Simulation summary

compound	space group	case	functional	remark	result
beta-Si₃N₄	-	C–C complex (C_Si–C_Si), charge -2, Cs symmetry, local vibrational mode: the 2nd highest of 3 found about its light atoms, in a phonon gap	r2SCAN meta-GGA	its lab check passed, but had no case like this; further local modes may be missing	change in harmonic wavenumber when both of the defect's carbon-12 atoms are replaced by carbon-13 -7.8 1/cm
monoclinic HfO₂	P2₁/c	N–N complex (Nᵢ–Nᵢ), charge +2, at a 3-fold site of O, C1 symmetry, local vibrational mode: the 2nd highest of 4	r2SCAN meta-GGA	its lab check passed, but had no case like this	¹⁴N → ¹⁵N isotope shift of the harmonic frequency with both defect N atoms substituted -27.8 1/cm; ¹⁶O → ¹⁸O isotope shift of the harmonic frequency for an O atom 1.31 Å from the defect N atom -19.1 1/cm
α-quartz SiO₂	-	C–Ge complex (C_O–Ge_Si), charge -1, C1 symmetry, local vibrational mode: the only one, an asymmetric Si-C-Ge stretch, in a phonon gap	r2SCAN meta-GGA	its lab check passed, but had no case like this	harmonic vibrational frequency shift on substituting ¹³C for the defect's ¹²C -25.8 1/cm
4H-SiC	-	P–H complex (P_C–Hᵢ), 4H polytype, charge 0, Cs symmetry, local vibrational mode: the highest of 3, mainly a stretch of Si-H	r2SCAN meta-GGA	-	harmonic frequency shift on replacing the defect's hydrogen with deuterium -572.4 1/cm; harmonic H/D frequency ratio with the defect's H replaced by D 1.398
Si	-	B–Ni complex (B_Si–Niᵢ), charge -1, C3v symmetry, local vibrational mode: the only one found about its light atoms	r2SCAN meta-GGA	further local modes may be missing	isotopic shift Δν in the harmonic approximation (¹⁰B relative to ¹¹B at the B atom of the defect) 32.5 1/cm; Δω_harm (²⁸Si→³⁰Si, one Si at 2.03 Å from defect B) -2.2 1/cm
2H-WSe₂	P6₃/mmc	N–Ta complex (N_Se–Ta_W), 2H polytype, at the measured lattice, charge -1, Cs symmetry, local vibrational mode: the 3rd highest of 4	r2SCAN meta-GGA	-	harmonic wavenumber shift Δν for ¹⁵N-for-¹⁴N substitution at the defect's nitrogen atom -18.1 1/cm
cubic In₂O₃	-	C–C complex (C_O–C_O), charge +4, C1 symmetry, local vibrational mode: the 2nd highest of 6 found about its light atoms	r2SCAN meta-GGA	its lab check passed, but had no case like this; further local modes may be missing	change in harmonic wavenumber when both of the defect's carbon-12 atoms are replaced by carbon-13 -33.6 1/cm